Calculated properties

## scission of surface-bound CHCO into surface-bound CH and CO on Ru(0001)
r2SCAN+rVV10//rev-vdW-DF2 results
remark: not checked against measurements
reaction energy (each species adsorbed separately): -0.95 eV

## scission of surface-bound Mo(PF3)3 into surface-bound Mo(PF3)2 and PF3 on Mo(110)
r2SCAN+rVV10//rev-vdW-DF2 results
remark: this method puts whole depositions too far uphill
reaction energy (each species adsorbed separately): -1.05 eV

## the reaction Ir(CH2CHCCH2)* → Ir* + CH2CHCCH2* on Ir(211)
RPBE//rev-vdW-DF2 results
remark: this method puts whole depositions too far uphill
reaction energy (each species adsorbed separately): 0.05 eV

## methyl-functionalized amorphous SiO2 (model of SiOCH) with 2.8 Si-CH3/nm² and 1.4 OH/nm², reaction Mo(cht)(CO)3 → Mo(cht)(CO)2* + CO (Mo(cht)(CO)3 = tricarbonyl(cycloheptatriene)molybdenum), simulation cell cross-section 1.45 nm²
r2SCAN+rVV10 results
remark: not checked against measurements; one patch of a glass that a learned potential made; the slab may have a lower form
reaction energy (from the separated reactants to the adsorbed products): 0.80 eV
reaction energy (from the separated reactants to the separated products): 0.99 eV
desorption energy of the gaseous product: 0.19 eV

## Ta(CH3)3Cl2* + AlCl2* → Ta(CH3)3Cl* + AlCl3* on Al3Ta(110) (Al termination)
r2SCAN+rVV10//rev-vdW-DF2 results
remark: this method puts whole depositions too far uphill; an adsorbed state has a lower form, perhaps behind a barrier
reaction energy (each species adsorbed separately): -2.40 eV

## scission of surface-bound Rh(CH2CHCH2)(CO) into surface-bound Rh(CO) and CH2CHCH2 on Rh(211)
optB88-vdW//rev-vdW-DF2 results
remark: this method puts whole depositions too far uphill
reaction energy (each species adsorbed separately): -0.15 eV

## bare TiN(100), reaction [C2H5S]* + Ru(tmm)(CO)3 → [C2H5S]Ru(tmm)(CO)2* + CO (Ru(tmm)(CO)3 = tricarbonyl(trimethylenemethane)ruthenium) at a full inhibitor layer of ethanethiol (bound by EtSH → C2H5S* + ½ H2; 5.0 per nm²), less one molecule per cell,, 1.78 nm² cell
r2SCAN+rVV10 results
remark: not checked against measurements; the separated products may be too high
reaction energy (from the separated reactants to the separated products): 0.45 eV

## bare W(110) surface, reaction SiH2I2 → SiH2I* + I* at a full inhibitor layer of (dimethylamino)trimethylsilane (bound by SiMe3(NMe2) → SiC5H14N* + ½ H2; 2.0 per nm²), less one molecule per cell,, simulation cell cross-section 1.48 nm²
r2SCAN+rVV10 results
remark: not checked against measurements; other bonds change too
reaction energy (from the separated reactants to the adsorbed products): -5.97 eV

## reaction Si2H6* → 2 SiH3* on Si-terminated C54-TiSi2(111) precovered with 4.4 CH3CH(CH3)O per nm², cell cross-section 1.36 nm^2
optB88-vdW//rev-vdW-DF2 results
remark: not checked against measurements; the surface itself rearranges; the layer rearranges into a lower form than its reference; an adsorbed state may be short-lived; the layer has a lower arrangement that the search missed; the search may have missed a lower arrangement of the layer
reaction energy (each species adsorbed separately): 0.96 eV

## the reaction CH2N* → HCN* + H* on Ni-terminated δ-Ni2Si(100) (axes b < a < c)
rev-vdW-DF2 results
remark: not checked against measurements
reaction energy (each species adsorbed separately): 0.24 eV

## a-Si3N4 with 4.3 NH2/nm² and 4.3 NH/nm², reaction N-H* + Mo(NMe2)4 → N-Mo(NMe2)3* + HNMe2 (Mo(NMe2)4 = tetrakis(dimethylamido)molybdenum) at a full inhibitor layer of acetylacetone (enol) (bound by Hacac + NH2* → C5H7O2* + NH3; 3.4 per nm²), less one molecule per cell,, simulation cell cross-section 1.16 nm²
HSE06-D3(BJ)//r2SCAN+rVV10 results
remark: not checked against measurements; its edge-sharing tetrahedra may be unusually reactive; its electronic state is in doubt; one patch of a glass that a learned potential made; the slab has a lower form
reaction energy (from the separated reactants to the adsorbed products): 1.69 eV

## a-HfO2 with a surface OH coverage of 6.7 per nm², reaction [C2H5S]* + HfCl4 → Cl* + [C2H5S]HfCl3 at a full inhibitor layer of ethanethiol (bound by EtSH + OH* → C2H5S* + H2O; 3.3 per nm²), simulation cell cross-section 1.19 nm²
r2SCAN+rVV10 results
remark: not checked against measurements; one patch of a glass that a learned potential made
reaction energy (from the separated reactants to the separated products): 0.10 eV